{"formula": "Y3P2Bi", "sg": "P-3m1, trigonal", "case": "on the lattice of Y3As2Bi", "xc": "PBEsol", "density of states within about 0.4 eV of the Fermi level [states/eV per atom]": 0.279}
{"formula": "Ti2Nb2Cr6CoNi", "sg": "P2/m, monoclinic", "xc": "SCAN+rVV10", "density of states within about 0.4 eV of the Fermi level [states/eV per atom]": 1.196}
{"formula": "CoPd2", "sg": "Pnma", "xc": "r²SCAN-L", "density of states within about 0.4 eV of the Fermi level [states/eV per atom]": 1.013, "spin polarisation near the Fermi level [%]": -63.69, "largest spin moment on one atom [μB]": 2.022}
{"formula": "SrMg2SnGe", "sg": "I4mm", "xc": "optB88-vdW", "remark": "doubtful: the average over energy may be far from the value at the Fermi level itself, and can even change the other way", "density of states within about 0.4 eV of the Fermi level [states/eV per atom]": 0.332}
{"formula": "Co2AuCuN", "sg": "P4/mmm, tetragonal", "xc": "WC", "remark": "not the ground state", "density of states within about 0.4 eV of the Fermi level [states/eV per atom]": 1.208, "largest spin moment on one atom [μB]": 0.490, "magnetocrystalline anisotropy (positive for an easy axis) [meV/atom]": 0.041, "magnetocrystalline anisotropy per volume (positive for an easy axis) [MJ/m³]": 0.598, "orbital moment of the most magnetic element [μB]": 0.050}
{"formula": "Ir4PtNi", "sg": "Pm, monoclinic", "xc": "r2SCAN", "density of states within about 0.4 eV of the Fermi level [states/eV per atom]": 1.247, "spin polarisation near the Fermi level [%]": -11.71, "largest spin moment on one atom [μB]": 0.940}
{"formula": "V2PdAuS4", "sg": "P312, trigonal", "case": "+1% uniaxial strain along [0001], other dimensions held", "xc": "r2SCAN", "density of states within about 0.4 eV of the Fermi level [states/eV per atom]": 0.465, "energy relative to the unstrained cell [meV/atom]": 2.039, "uniaxial stress, positive in tension [GPa]": 3.985}
{"formula": "Ag3TeSe4", "sg": "Cmmm", "xc": "LDA", "remark": "doubtful", "density of states within about 0.4 eV of the Fermi level [states/eV per atom]": 0.460}
{"formula": "VMoB3", "sg": "Amm2, orthorhombic", "case": "Amm2 order with 39% unlike pairs", "xc": "r2SCAN", "density of states within about 0.4 eV of the Fermi level [states/eV per atom]": 0.371, "energy relative to the C2/m order [meV/atom]": 21.89}
{"formula": "PbTa6C3Ge4", "sg": "R3m, rhombohedral", "xc": "PBEsol", "density of states within about 0.4 eV of the Fermi level [states/eV per atom]": 0.708}
{"formula": "Pb2CdSnTe4", "sg": "Cccm, orthorhombic", "case": "-1.6% uniaxial strain along [100]", "xc": "HSE06", "density of states within about 0.4 eV of the Fermi level [states/eV per atom]": 0.039}
{"formula": "Pt3AuPd2Cu6", "sg": "I4mm, tetragonal", "case": "+3% biaxial strain in the (100) plane, other dimensions held", "xc": "SG4", "remark": "doubtful: the average over energy may be far from the value at the Fermi level itself, and can even change the other way", "density of states within about 0.4 eV of the Fermi level [states/eV per atom]": 0.885}